DFT results

r²SCAN gives Mg3ZnO4 [Cm] a cell volume per atom of 11.8 Å³ per atom.